Calculated properties

EAM (force field) run on gamma-TiAl, -0.8% [110] uniaxial strain finished: elastic strain energy = 0.399 meV atom⁻¹, uniaxial stress σ (positive in tension) = -0.953 GPa